RPBE//rev-vdW-DF2 run on the reaction Si3H8* → SiH3SiHSiH3* + H* on Si-terminated hexagonal MoSi2(10-11) (remark: the saddle is mainly another motion than the bond's breaking; the reactant is unbound in this method, so this means little) finished: energy barrier for the surface reaction from the adsorbed initial state = 0.37 eV